ωB97X-V predicts that the transition structure for formation of WH(CH3)5 and AlH2(CH3) via gas-phase ligand exchange of W(CH3)6 with AlH3 (singlet pathway, elementary step 1 of 2) has an interatomic distance R(W-C) for the bond cleaved during the reaction of 2.18 Å, a Mayer bond order (MBO) of the W–C bond cleaved during the reaction of 0.96, an interatomic distance R(Al-H) for the bond cleaved during the reaction of 1.59 Å, a Mayer bond order (MBO) of the Al–H bond cleaved during the reaction of 0.86, a W–H distance (bond formed in the reaction) of 3.07 Å and a Mayer bond order of the W–H bond formed in the reaction of 0.12.
ωB97X-D3(BJ) predicts that the gas-phase TS for protolytic formation of W(CH3)3(OH)3 from W(CH3)4(OH)2 and H2O with release of CH4 (singlet reaction channel) has a r_W–C (breaking bond) of 2.45 Å, a breaking-bond W-C MBO of 0.50, a r_H–O (breaking bond) of 1.25 Å, a breaking-bond H-O MBO of 0.45, a W-O distance (forming bond) of 2.23 Å and a Mayer bond order of the incipient W···O bond of 0.48.